Task: estimate the r²SCAN+rVV10 result for SbSAt in Pnma.
Answer: mean Sb Bader volume 23.7 Å³, mean S Bader volume 26.6 Å³ and mean At Bader volume 43.6 Å³

Q: What does r²SCAN+U give for TlPbUBr6 in P-31c?
A: The mean Tl Bader volume is 34.9 Å³, the mean Pb Bader volume is 25.7 Å³, the mean U Bader volume is 23.0 Å³ and the mean Br Bader volume is 43.7 Å³.

Q: What does r²SCAN give for Sr6Au5Sb in Immm?
A: The mean Sr Bader volume is 19.8 Å³, the mean Au Bader volume is 36.5 Å³ and the mean Sb Bader volume is 43.5 Å³.

Task: estimate the r²SCAN result for Sr5Nb4O15 in P-3c1.
Answer: mean Sr Bader volume 16.1 Å³, mean Nb Bader volume 9.1 Å³ and mean O Bader volume 13.5 Å³

Q: What does r²SCAN give for K2Dy4Cu4S9 in C2/m?
A: The mean K Bader volume is 20.0 Å³, the mean Dy Bader volume is 15.3 Å³, the mean Cu Bader volume is 13.6 Å³ and the mean S Bader volume is 27.3 Å³.

Q: What does r²SCAN give for Ba3InRhO6 in R-3c?
A: The mean Ba Bader volume is 22.7 Å³, the mean In Bader volume is 13.5 Å³, the mean Rh Bader volume is 11.7 Å³ and the mean O Bader volume is 13.4 Å³.

Q: What does r²SCAN give for RhPd3In4 in P4/mmm?
A: The mean Rh Bader volume is 18.4 Å³, the mean Pd Bader volume is 18.4 Å³ and the mean In Bader volume is 16.0 Å³.

Task: estimate the r²SCAN result for ZrTi3Se6 in R-3.
Answer: mean Zr Bader volume 14.0 Å³, mean Ti Bader volume 10.4 Å³ and mean Se Bader volume 28.9 Å³